DFT results

## In24O72Si23W (C2)
DFT (r2SCAN) results
mean atomic volume: 13.5 Å3/atom